ordered Ta0.25Nb0.75Mo in No. 47, neutral molybdenum-site vacancy (next to 4 Nb and 4 Ta), 32-atom supercell, elemental reference states by HSE06 (remark: doubtful: it includes the strain energy of another functional's geometry) => E_form 3.63 eV
Pt6PdSn in No. 123, neutral palladium-site vacancy, 32-atom supercell, elemental reference states by PBEsol => E_form 1.09 eV